Computed values

Ru (Fm-3m), As on Ru's site at the coherent twin boundary on (111) / r2SCAN meta-GGA (remark: not checked against measurements; the reference site may not be converged) / segregation energy (on the site nearest the fault plane, negative if bound): 0.214 eV / segregation energy (on the lowest site near the fault, negative if bound): -0.004 eV